A Pb dopant on a Tl site (site 1 of 2) in Cs2Tl2Cl3F3 in R3m, rhombohedral (1 out of 6) was studied in DFT (PBE) (remark: doubtful: the moment doesn't fit the electron count, so bands are partly filled on this k-mesh), where its net spin moment of the cell equals 0.556 μB and its largest spin moment on one atom equals 0.083 μB. A vanadium dopant on a Si site (next to 2 Si and 2 Sn) in ordered Si0.5Ge0.25Sn0.25 in Pmm2, orthorhombic (-2.4% (001) epitaxial strain ({001} in tetragonal indexing), dopant fraction 1/16) was studied in DFT (PBE) (remark: doubtful: the moment doesn't fit the electron count, so bands are partly filled on this k-mesh), where its net spin moment of the cell equals 2.38 μB and its largest spin moment on one atom equals 2.023 μB. Within DFT (PBEsol), a neutral In vacancy (site 3 of 3) in ordered In1.5Al0.5O3 in R3, rhombohedral (40 atoms per supercell) is found to have a net spin moment of the cell of 2.998 μB and a largest spin moment on one atom of 0.356 μB. Within DFT (PBEsol), a neutral As vacancy (site 6 of 6) in InAl5As6 in P1 (24-atom cell) (remark: doubtful) is found to have a net spin moment of the cell of 0.218 μB and a largest spin moment on one atom of 0.022 μB.